## orthorhombic Ti2ZrWSi8 (Amm2), on the lattice of HfZrTi2Si8
DFT (PBEsol) results
density of states within about 0.4 eV of the Fermi level: 0.424 states/eV per atom